Formula & System & Method & Remark & Thermodynamic threshold (T = 0 K) [eV] \\
\hline
gas-phase ion-pair formation e⁻ + Cu(acac)(PF3) → Cu(PF3)⁺ + acac⁻ + e⁻ & acac: acetylacetonato & B2GP-PLYP-D3(BJ)//ωB97X-D3(BJ) & not checked against measurements & 8.39 \\
gas-phase dissociative ionization e⁻ + MeCHO → CH2CHO⁺ (rearranged) + H + 2 e⁻ & parent molecule: acetaldehyde & PBE0-D3(BJ)//ωB97X-D3(BJ) & - & 13.07 \\